Calculated properties

According to LDA, Ca2ZrTiO6 [I4/m] (remark: doubtful: it includes the strain energy of another functional's geometry) has a formation enthalpy of -3.54 eV/atom.
At the SevenNet-l3i5 (machine-learned potential) level, the platinum cobalt silicide PtCoSi2 [P2_1/m, monoclinic] shows a formation enthalpy of -0.63 eV/atom.
At the rev-vdW-DF2 level, MgZn5STe5 [P3m1, trigonal] (remark: doubtful: it includes the strain energy of another functional's geometry) shows a formation enthalpy of -0.52 eV/atom.
At the PBEsol level, CdZnGe2O6 [R3, rhombohedral] shows a formation enthalpy of -1.60 eV/atom.
According to PBEsol, palladium antimonide (PdSb) [P6_3/mmc, hexagonal] (hexagonal wurtzite as starting point) has a formation enthalpy of -0.14 eV/atom.
According to revTPSS, the tungsten molybdenum oxide W2MoO9 [Cmmm, orthorhombic] (remark: doubtful: it includes the strain energy of another functional's geometry) has a formation enthalpy of -1.87 eV/atom.
According to PBEsol, the Ni-W compound NiW [P4/mmm, tetragonal] has a formation enthalpy of 0.04 eV/atom.
At the TPSS level, WSTe [P-6m2, hexagonal] (remark: doubtful: it includes the strain energy of another functional's geometry) shows a formation enthalpy of -0.33 eV/atom.